Formula, Space group, Theory, "E_mix (ref. Mg₂Zn₃O₅ and Mg₂Cd₃O₅, both Cm) [meV atom⁻¹]"
Cd₂Mg₂O₅Zn, Cm, LDA, 3.877